compound	space group	case	functional	result
ordered CdSiP0.5As1.5	P1	ordering with P1 symmetry, 58% of pairs unlike	GAM	DOS within ~0.4 eV of E_F 0.168 states/eV per atom
HfZrZn12In2	I4/mmm	-	r²SCAN	DOS within ~0.4 eV of E_F 0.404 states/eV per atom; modulus of rigidity (Hill average) 29.17 GPa; Hill-averaged Young's modulus 78.56 GPa; elastic modulus C11 164.1 GPa; elastic modulus C12 33.06 GPa; elastic modulus C13 69.93 GPa
TiVO4	P212121	-	optB88-vdW	DOS within ~0.4 eV of E_F 0.319 states/eV per atom; spin polarisation near the Fermi level 80.93 %; maximum site-projected spin moment 0.964 Bohr magnetons
Hf6CrOsRu4	Immm	-	GGA-PBEsol	DOS within ~0.4 eV of E_F 0.539 states/eV per atom; spin polarisation near the Fermi level -37.08 %; maximum site-projected spin moment 1.007 Bohr magnetons
Sr6AgPt	P-3	-	GGA-PBEsol	DOS within ~0.4 eV of E_F 0.772 states/eV per atom; ΔE vs. R-3 order 9.676 meV atom⁻¹
SnHg2STe2	C2/m	cell parameters taken from SnPb2STe2	GGA-PBEsol	DOS within ~0.4 eV of E_F 0.348 states/eV per atom
IrMn	P4/mmm	-	BLYP+SOC	DOS within ~0.4 eV of E_F 0.996 states/eV per atom; maximum site-projected spin moment 2.001 Bohr magnetons; maximum magnitude of the site-projected orbital moment 0.097 Bohr magnetons
MgZrIrCo	P-43m	-	TASK	DOS within ~0.4 eV of E_F 0.484 states/eV per atom; spin polarisation near the Fermi level -36.37 %; maximum site-projected spin moment 1.440 Bohr magnetons